DFT results

With r2SCAN, we obtain for Ga₂Ru₃Pa in P-3m1 a states at the Fermi level of 0.36 per eV per atom.